NiPa (Cmcm) / r²SCAN / D_calc 13.17 g/cc / energy relative to the most stable decomposition products -35 meV per atom / E_coh per atom 5.84 eV atom⁻¹ / N(EF) 1.07 per eV per atom
Heusler Co2MnTi / r²SCAN / V/N 12.5 A^3/atom
Ir2Mo (Cmcm) / r²SCAN, from the Fermi surface / mean free-carrier plasma frequency ωpl 6.00 eV
La3NTe (Pnma) / GGA-PBEsol / E_form -1.20 eV atom⁻¹
Nb2SnPbS4 (P3m1) / r²SCAN+rVV10 / V/N 21.3 A^3/atom
LaFe3Si2 (P63/mmc), interstitial H / r²SCAN / binding energy Eb of one inserted H atom 0.38 eV / volume occupied by a single inserted H atom 1.4 Å^3 / change in total cell magnetisation on addition of one hydrogen atom 0.24 Bohr magnetons / loss of net moment upon insertion of a single hydrogen atom -0.24 Bohr magnetons
Sc2Zr3Te6 (P-3m1) / r²SCAN+rVV10 / shear elastic modulus 36 GPa / Young's modulus (Y) 91 GPa
alpha-Al2O3 (R-3c), ion: Cu, by: interstitial, directions: 1 / r²SCAN (on a learned potential's structures, which DFT didn't relax again where its forces were small, with any size correction from that potential's own relaxations) / interstitial Cu migration barrier along the lowest-energy path 1.80 eV
V2O5 (P212121), element: O, face: (0 1 0) / r²SCAN+U / formation energy of a surface O vacancy 0.50 eV
Re2MnNi4As4TeO26 (P3) / r²SCAN+U+rVV10 / V/N 11.0 A^3/atom
CsMg4B3N6 (Immm) / HSE / calculated direct gap Eg^dir 2.27 eV
Pt2PdLa2Ba (Cmcm) / r²SCAN+rVV10 / magnetic moment 0.00 μB/atom
LuAP (LuAlO3) (Ia-3), (110) slab / r²SCAN / surface energy per unit area 1.78 J m-2
Mo3CoGe8 (C2/m), dilute As solute / r²SCAN / solution energy of As 0.24 eV / ΔH_sol(As) at saturation 0.56 eV / As-induced volume change per dopant atom 1.5 Å^3 / excess of the dissolution enthalpy at saturation over its element-referenced value 0.31 eV
CuLa3S5 (Pnma), neutral sulfur monovacancy, sulfur-rich environment / r²SCAN / energy of formation 3.36 eV
Ti2HfAgSe6 (P-31m) / r²SCAN / V/N 22.9 A^3/atom
SrAl2Si2C4 (P4/m) / r²SCANh / E_form -0.24 eV atom⁻¹
SnAg2Te2S (Cmc2_1) / G0W0 from r²SCAN (with r²SCAN's spin-orbit coupling added) / calculated direct bandgap Eg,dir (G0W0 with SOC) 0.45 eV / calculated ΔEg (direct minus fundamental, SOC-corrected G0W0) 0.00 eV
AuRhCeSi (Cmcm), anion: Si / r²SCAN / ΔE_hydrolysis (to SiH4) -1.61 eV per H₂O
Y3Bi5O8I4Br4 (Cmm2) / r²SCAN+rVV10 / E_form -1.92 eV atom⁻¹
Ta5N6 (C2/m), slab: large / RPBE / H adsorption energy (RPBE) -0.17 eV
AlGaB2O5 (P1), without spin polarization / r²SCAN / V/N 11.6 A^3/atom
GaAgY2 (Fm-3m) / r²SCAN / magnetic moment 0.00 μB/atom
NiMg3O4 (Cmcm) / r²SCAN+U / max. atomic moment 1.66 Bohr magnetons / magnetization 0.00 T / FM stabilisation energy against the most favourable competing order -50 meV per magnetic atom